First-principles data

## PdTa4 [I4/m], at 7.5 GPa
PBEsol results
calculated band gap: 0.00 eV